compound; space group; system; theory; remark; result
1T-NbSe2; -; niobium-site vanadium, 1 in 9; BEEF-vdW; doubtful; cell spin magnetic moment 2.354 μ_B
Y2Sc5InN8; R3m; C substituting for N (site 3 of 8), 1 in 24; DFT (PBEsol); doubtful: the moment doesn't fit the electron count, so bands are partly filled on this k-mesh; "cell spin magnetic moment 0.625 μ_B; highest spin magnetic moment among all atomic sites 0.304 μ_B"
Ga2AlN3; Cc, #9; neutral gallium monovacancy (V(Ga)) (site 1 of 2), 36-atom cell; DFT (PBEsol); -; "cell spin magnetic moment 3 μ_B; highest spin magnetic moment among all atomic sites 0.518 μ_B"
La2CN3Cl; Cmmm; neutral Cl vacancy, 28-atom cell; DFT-LDA; doubtful; "cell spin magnetic moment 0.000 μ_B; highest spin magnetic moment among all atomic sites 0.000 μ_B"
Cd7Se5Te2; I-4m2, #119; neutral cadmium antisite on the tellurium site (Cd(Te)), 28-atom cell; vdW-DF2; doubtful: the moment doesn't fit the electron count, so bands are partly filled on this k-mesh; "cell spin magnetic moment 0.532 μ_B; highest spin magnetic moment among all atomic sites 0.039 μ_B"
low quartz (SiO2); -; silicon-site magnesium (Mg(Si)), 1 in 9; DFT (PBEsol); -; "cell spin magnetic moment 2 μ_B; highest spin magnetic moment among all atomic sites 0.357 μ_B"
epsilon-MoO3; -; molybdenum-site phosphorus (P(Mo)), 25% P; r2SCAN+rVV10; -; "cell spin magnetic moment 1 μ_B; highest spin magnetic moment among all atomic sites 0.570 μ_B"
Cs2PdSeTe; Cm; Bi substituting for Te, 1 in 7; r2SCAN+D3(BJ); -; "cell spin magnetic moment 1 μ_B; highest spin magnetic moment among all atomic sites 0.250 μ_B"
K3AlO3; C2/m, #12; aluminum-site cadmium (Cd(Al)), 1 in 4; DFT (r2SCAN); -; "cell spin magnetic moment 1 μ_B; highest spin magnetic moment among all atomic sites 0.389 μ_B"
Ge2Si; P-3m1, #164; neutral germanium monovacancy (V(Ge)) (next to 3 Ge and 1 Si), 24-atom cell; WC; -; "cell spin magnetic moment 0.000 μ_B; highest spin magnetic moment among all atomic sites 0.000 μ_B"
Ga6PAs5; P31m, #157; neutral arsenic monovacancy (V(As)) (site 1 of 2), 36-atom cell; sX-LDA; -; "cell spin magnetic moment 1 μ_B; highest spin magnetic moment among all atomic sites 0.065 μ_B"
ordered GaSe0.5S0.5; -; neutral sulfur antisite on the gallium site (S(Ga)) (next to 1 Ga, 2 S and 1 Se) in a sheet, 32-atom cell; PBEsol+D3; -; "cell spin magnetic moment 1 μ_B; highest spin magnetic moment among all atomic sites 0.257 μ_B"
Ba2LaRuO6; R-3; neutral Ba vacancy, 30-atom cell; DFT (r2SCAN); not the ground state; "cell spin magnetic moment 7 μ_B; highest spin magnetic moment among all atomic sites 1.711 μ_B"
CdSnP2 chalcopyrite; -; cadmium-site rhenium (Re(Cd)), 1 in 10; hybrid DFT (HSE06); doubtful; cell spin magnetic moment 0.993 μ_B
MnZnTi2O6; R3; In substituting for Zn, 1 in 4; hybrid DFT (HSE06); doubtful: the run may have ended in a false, metastable or unconverged electronic or spin state; cell spin magnetic moment 21 μ_B
CuAsO4; C2/c; N substituting for O (site 2 of 2), 12.5% N; DFT (r2SCAN); -; "cell spin magnetic moment 1 μ_B; highest spin magnetic moment among all atomic sites 0.723 μ_B"
SrAuO2; C2/m, #12; oxygen-site phosphorus (P(O)) (4-fold site), 1 in 12; DFT (PBEsol); -; "cell spin magnetic moment 1 μ_B; highest spin magnetic moment among all atomic sites 0.318 μ_B"
Mg2InCr3S8; R-3m, #166; chromium-site zinc (Zn(Cr)), 1 in 6; AK13; not the ground state; "cell spin magnetic moment 14 μ_B; highest spin magnetic moment among all atomic sites 3.170 μ_B"
SrZrO3; Pnma; In substituting for Sr, 1 in 8; DFT (PBEsol); -; "cell spin magnetic moment 1 μ_B; highest spin magnetic moment among all atomic sites 0.215 μ_B"
thortveitite (Sc2Si2O7); C2/m; K substituting for Sc, 1 in 6; N12; -; "cell spin magnetic moment 2 μ_B; highest spin magnetic moment among all atomic sites 0.254 μ_B"
anti-ReO3 Cu3N; -; nitrogen-site silicon (Si(N)), 11.1% Si; AM05; doubtful: the moment doesn't fit the electron count, so bands are partly filled on this k-mesh; "cell spin magnetic moment 0.548 μ_B; highest spin magnetic moment among all atomic sites 0.062 μ_B"
Co3Ga2Ge; Cmmm, #65; neutral germanium monovacancy (V(Ge)), 24-atom cell; hybrid DFT (HSE06); doubtful; cell spin magnetic moment 11.93 μ_B
Mg2TiO4; P4_122, #91; magnesium-site gallium (Ga(Mg)) (6-fold site), 1 in 8; DFT (PBEsol); -; "cell spin magnetic moment 0.999 μ_B; highest spin magnetic moment among all atomic sites 0.248 μ_B"
spinel GeCu2O4; -; oxygen-site selenium (Se(O)), 1 in 16; r2SCAN+rVV10; -; "cell spin magnetic moment 0.000 μ_B; highest spin magnetic moment among all atomic sites 0.676 μ_B"